TbPdAs [Pnma, orthorhombic]; r²SCAN; mean Bader charge (Tb) 1.62 e; mean Bader charge (Pd) -0.54 e; mean Bader charge (As) -1.08 e
BaSrNiF$_6$ [P$\bar{3}$1c, trigonal]; r2SCAN+U; mean Bader basin volume (Ba) 26.7 Å³; mean Bader basin volume (Sr) 17.4 Å³; mean Bader basin volume (Ni) 8.9 Å³; mean Bader basin volume (F) 17.3 Å³
HgCd3Se4 [P-43m]; HSE; calculated least direct gap 1.06 eV; calculated band gap with spin-orbit coupling 0.93 eV; calculated least direct gap with spin-orbit coupling 0.93 eV
MgC$_2$S$_2$O$_6$F$_6$ [R$\bar{3}$, rhombohedral]; r2SCAN+rVV10; field gradient Vzz (S) -0.91 ×10²¹ V/m²; field gradient's asymmetry (S) 0.00; quadrupole coupling size (S) 1.53 MHz; highest NQR line (S) 0.766 MHz; field gradient Vzz (O) 12.6 ×10²¹ V/m²; field gradient's asymmetry (O) 0.22
Na$_3$Rh$_2$PuS$_6$ [C2/m, monoclinic]; r²SCAN; electron mass (at 4° from [101]) 1.1 m_e; electron mass (along b) 1.3 m_e; electron mass (at 11° from [10−1]) 2.1 m_e
Ir$_3$Zn$_5$ [I4/mmm, tetragonal]; r²SCAN; unscreened plasma energy of free electrons 5.62 eV; least unscreened plasma energy over polarisations 4.99 eV; lowest plasmon 18.71 eV; plasmonic quality −ε1/ε2 at 633 nm 0.39; sunlight absorbed by an opaque piece 38 %; daylight through a 10 nm film 27 %
VO(PO$_4$) [P4/n, tetragonal]; r2SCAN+rVV10; electron density of states mass 6.5 m_e; effective density of conduction states at 300 K 4.1e+20 per cm³; distance to the next conduction band 0.23 eV; hole mass 7.8 m_e; hole density of states mass 20 m_e; effective density of valence states at 300 K 2.3e+21 per cm³
Pa$_3$N$_4$Se [P4/mmm, tetragonal]; HSE; calculated gap of one spin 2.47 eV